Simulation summary

When Ca2YCd2 (P4/mbm, No. 127) is calculated with r2SCAN, the largest atomic moment is 0.24 μB, the magnetisation is 0.07 T, the size of the spin polarisation at Fermi level is 35 % and the lead of parallel spins over the best other order is 5 meV per magnetic atom.
When HfMoRh2Ge2 (P21/m, No. 11) is calculated with r2SCAN, the largest atomic moment is 0.40 μB, the magnetisation is 0.05 T, the size of the spin polarisation at Fermi level is 25 % and the lead of parallel spins over the best other order is 1 meV per magnetic atom.
When MnFe2As (Fm-3m, No. 225) is calculated with r2SCAN, the largest atomic moment is 3.01 μB, the magnetisation is 0.00 T, the size of the spin polarisation at Fermi level is 0.0 % and the lead of parallel spins over the best other order is -35.3 meV per magnetic atom.
We ran r2SCAN on CaTc2Si2 (I4/mmm, No. 139) and found that its largest atomic moment is 0.74 μB, its magnetisation is 0.00 T, its size of the spin polarisation at Fermi level is 0.0 % and its lead of parallel spins over the best other order is -6.8 meV per magnetic atom.
We ran r2SCAN on Gd3MgH8 (Pm-3m) and found that its largest atomic moment is 6.94 μB, its magnetisation is 1.89 T, its size of the spin polarisation at Fermi level is 16 % and its lead of parallel spins over the best other order is 22 meV per magnetic atom.
We ran r²SCAN+rVV10 on Cs2MgMnCl6 (Fm-3m, No. 225) and found that its largest atomic moment is 4.45 μB, its magnetisation is 0.00 T and its lead of parallel spins over the best other order is -4 meV per magnetic atom.
We ran r2SCAN on Mg3Ti5C2O4 (R-3m, No. 166) and found that its largest atomic moment is 0.71 μB, its magnetisation is 0.00 T, its size of the spin polarisation at Fermi level is 0.0 % and its lead of parallel spins over the best other order is -14.2 meV per magnetic atom.
We ran r2SCAN on Ba2CaCu2O6 (I4/mmm, No. 139) and found that its largest atomic moment is 0.69 μB, its magnetisation is 0.00 T, its size of the spin polarisation at Fermi level is 0.0 % and its lead of parallel spins over the best other order is -43 meV per magnetic atom.
When B2 VRu (Pm-3m, No. 221) is calculated with r²SCAN+rVV10, the largest atomic moment is 0.90 μB, the magnetisation is 0.34 T, the size of the spin polarisation at Fermi level is 69 % and the lead of parallel spins over the best other order is 41 meV per magnetic atom.
We ran r2SCAN on CmCl3 (P63/m, No. 176) and found that its largest atomic moment is 6.77 μB, its magnetisation is 0.00 T and its lead of parallel spins over the best other order is -1 meV per magnetic atom.
When YbRuH3 (Pm-3m) is calculated with r2SCAN (remark: the magnetic order is undecided), the largest atomic moment is 0.22 μB, the magnetisation is 0.05 T, the size of the spin polarisation at Fermi level is 70 % and the lead of parallel spins over the best other order is 2.4 meV per magnetic atom.
We ran r2SCAN on ZrZnAl (Imma) (remark: the magnetic order is undecided) and found that its largest atomic moment is 0.37 μB, its magnetisation is 0.00 T, its size of the spin polarisation at Fermi level is 0.0 % and its lead of parallel spins over the best other order is -4 meV per magnetic atom.